chalcopyrite AgAlTe2(101) contacted by fluorite-type PtIn2(110); r2SCAN+rVV10 with HSE06 band edges (remark: this method failed a lab check: a barrier's change between two metals on one substrate); electron barrier: 1.12 eV; hole barrier: 0.845 eV
amorphous Al0.8Hf0.2O1.6 on 4H-SiC; r2SCAN with hybrid band edges (remark: a learned potential made the glass; this method failed a lab check: barrier for electrons); electron barrier: 1.22 eV
I4/mmm In(110) on C2/m In2Ge2O7(010); r2SCAN+rVV10 with HSE06 band edges (remark: this method failed a lab check: a barrier's change between two metals on one substrate); electron barrier: 0.212 eV; hole barrier: 3.67 eV
NiGe/SiGe(001); r2SCAN with HSE06 band edges; electron barrier: 0.703 eV; hole barrier: 0.331 eV
tetragonal Zr3GeO8(001) contacted by bcc Ta(100); r2SCAN+rVV10 with HSE06 band edges (remark: this method failed a lab check: a barrier's change between two metals on one substrate); electron barrier: 1.20 eV; hole barrier: 4.52 eV
Pd(001) on Bi2O3(010) (bismite structure); r2SCAN+rVV10 with HSE06 band edges; electron barrier: 1.67 eV
Pm-3m Sr3SnO(100) on I-42d MgGeAs2(001), fit 2; r2SCAN+rVV10 with HSE06 band edges (remark: this method failed a lab check: a barrier's change between two metals on one substrate); electron barrier: 0.984 eV; hole barrier: 0.529 eV
monoclinic HfZrO4(001) [ferroelectric hafnia (100)] contacted by fcc Al(100), lattice match 3; r2SCAN+rVV10 with HSE06 band edges (remark: this method failed a lab check: a barrier's change between two metals on one substrate); electron barrier: 1.11 eV; hole barrier: 4.61 eV
tetragonal AgInS2(101) contacted by tetragonal CuAl2(101); r2SCAN+rVV10 with HSE06 band edges (remark: this method failed a lab check: a barrier's change between two metals on one substrate); electron barrier: -0.117 eV; hole barrier: 1.57 eV
P4/mmm MnIr(112) on P-4m2 HgCdTe2(100) [zincblende (110)], fit 2; r2SCAN+rVV10 with HSE06 band edges (remark: this method failed a lab check: a barrier's change between two metals on one substrate); electron barrier: -0.411 eV; hole barrier: 0.844 eV
P42/mnm IrO2(101) on R3m GeTe(11-20); r2SCAN+rVV10 with HSE06 band edges (remark: this method failed a lab check: a barrier's change between two metals on one substrate); electron barrier: 0.406 eV
orthorhombic LaYO3(110) contacted by hexagonal Zr(0001), lattice match 4; r2SCAN+rVV10 with HSE06 band edges (remark: this method failed a lab check: a barrier's change between two metals on one substrate); electron barrier: 2.11 eV; hole barrier: 4.25 eV
rhombohedral AlF3(0001) contacted by tetragonal FePt(101); r2SCAN+rVV10 with HSE06 band edges (remark: this method failed a lab check: a barrier's change between two metals on one substrate); electron barrier: 3.70 eV; hole barrier: 7.05 eV
Fm-3m ZrB12(111) on Fm-3m HfO2(111), fit 3; r2SCAN+rVV10 with HSE06 band edges (remark: this method failed a lab check: a barrier's change between two metals on one substrate); electron barrier: 1.75 eV; hole barrier: 3.68 eV
spinel ZnAl2S4(111) contacted by tetragonal TiGa3(101); r2SCAN+rVV10 with HSE06 band edges (remark: this method failed a lab check: a barrier's change between two metals on one substrate); electron barrier: 1.20 eV; hole barrier: 2.21 eV
hexagonal ZnO(11-20) contacted by tetragonal YSi2(101); r2SCAN+rVV10 with HSE06 band edges (remark: this method failed a lab check: a barrier's change between two metals on one substrate); electron barrier: -0.0783 eV; hole barrier: 2.60 eV